Calculated properties

PBEsol on HSE06 geometries run on 4H-SiC (No. 186), N(C)-Oᵢ associate, 4H polytype, charge 0, spin 1/2, on the quasi-cubic site of C, about Cs symmetry, nucleus: O with 1 C at 1.41 Å and 2 Si at 1.62 to 2.07 Å, part of the defect, 1.62 Å from the atom with the most spin (remark: this charge is never the stable one) finished: isotropic ¹⁷O HFCC = -16.4 MHz, anisotropic ¹⁷O hyperfine coupling constant b (A∥ = a + 2b) = -0.15 MHz, e²qQ/h for ¹⁷O = -8.34 MHz, atomic spin population (Voronoi partitioning) = 0.006 electrons
r2SCAN run on a-InGaZnO₄, Ga atom (bonded to 4 O; 2.57 Å from the defect) at interstitial H (charge -1; as a hydroxyl; nearest metals Ga at 2.6 Å, Zn at 2.6 Å, Zn at 2.7 Å, In at 3.0 Å and Ga at 3.2 Å) (remark: such values missed their lab check; a learned potential made the glass; it may ionize in a larger cell; metals trap two of the electrons, and in HSE06 such forms are almost never as stable as charge +1; includes a lasting rearrangement of the glass) finished: ⁷¹Ga quadrupolar coupling constant C_Q = -14.9 MHz, η (EFG) = 0.69
r²SCAN+rVV10 run on H-passivated Si(100)-2×1 with each dimer atom bonded to one H, MoO2Cl2 adsorbed on a full inhibitor layer of butylphosphonic acid (bound by BuPO3H2 + H* → PC4H10O3* + H2; 5.1 per nm²), slab cell with a surface area of 1.18 nm² (remark: not checked against measurements) finished: adsorption energy for molecular (undissociated) adsorption, negative if favorable = -0.35 eV
transition-state theory on r²SCAN+rVV10 run on bare W(110), thiophene adsorbed, 1.13 nm² cell finished: Arrhenius parameter Ea of molecular desorption at 250 °C = 3.04 eV, log10 of the prefactor of molecular desorption in s⁻¹ at 250 °C = 18.2, decadic logarithm of the molecular desorption rate constant in s⁻¹ at 150 °C = -18.1, decadic logarithm of the molecular desorption rate constant in s⁻¹ at 250 °C = -11.1, decadic logarithm of the molecular desorption rate constant in s⁻¹ at 350 °C = -6.4, decadic logarithm of the molecular desorption rate constant in s⁻¹ at 450 °C = -3.1
PBEsol run on fcc Ir (Fm-3m), Sb on Ir's site (remark: this method missed its lab check) finished: trace of the relaxation volume tensor = 5.0 Å³, biaxial strain coefficient of the formation energy, (111) plane, tensile strain positive = -180 meV/%, dE_f/dε (uniaxial stress ∥ [100], tensile ε > 0) = -52 meV/%
optB88-vdW//r²SCAN+rVV10 run on non-crystalline Si₃N₄ with 4.3 surface NH₂ and 4.3 surface NH per square nanometer, reaction NH2* + nPrCOOH → C4H7O2* + NH3 (nPrCOOH = butanoic acid), slab cell with a surface area of 1.16 nm² (remark: not checked against measurements; its edge-sharing tetrahedra may be unusually reactive; one patch of a glass that a learned potential made; the slab has a lower form) finished: energy change of reaction from isolated reactants to adsorbed products = -1.06 eV, overall energy change of reaction from isolated reactants to isolated products = -0.84 eV, product desorption energy = 0.22 eV
r2SCAN run on α-quartz SiO₂ (No. 154), Cᵢ center, defect charge of +2 (remark: such values missed their lab check; metastable, as the same atoms form a lower defect) finished: initial-state O 1s core-level shift ΔEB with respect to the perfect crystal for the atom at 1.7 Å from the defect centre = 4.17 eV, initial-state O 1s core-level shift ΔEB with respect to the perfect crystal for the atom at 1.9 Å from the defect centre = 2.54 eV, oxygen 1s initial-state core-level shift (CLS) in binding energy with respect to the pristine crystal, for the one atom with the lower value among 2 inequivalent types 2.0 Å from the center of the defect = 2.56 eV, initial-state O 1s core-level binding energy shift relative to the pristine crystal for an atom 2.0 Å from the defect center (higher value of 2 inequivalent site types at that distance) = 4.36 eV, initial-state O 1s core-level shift ΔEB with respect to the perfect crystal for the atom at 2.6 Å from the defect centre = 4.29 eV, initial-state O 1s core-level shift ΔEB with respect to the perfect crystal for the atom at 3.1 Å from the defect centre = 2.20 eV
scalar-relativistic PBE0 run on an isolated pair of neutral Kr and Au atoms, lowest electronic state found, head-on collision, by centre-of-mass energy (remark: not checked against measurements) finished: turning-point distance for a collision energy of 1 eV = 2.274 Å, turning-point distance for a collision energy of 3 eV = 2.013 Å, turning-point distance for a collision energy of 10 eV = 1.734 Å, turning-point distance for a collision energy of 30 eV = 1.476 Å, turning-point distance for a collision energy of 100 eV = 1.194 Å, turning-point distance for a collision energy of 300 eV = 0.953 Å